DFT results

| Formula | Case | Method | Remark | ⁶⁷Zn quadrupole coupling constant (C_Q) [MHz] |
|---|---|---|---|---|
| a-InGaZnO$_{4}$ (cooling rate 3 K/ps) | Zn atom (bonded to 4 O at 1.89 to 2.02 Å), defect-free, melt-quenched sample 1 | LAK on r²SCAN geometries | such values missed their lab check; a learned potential made the glass | -12.3 |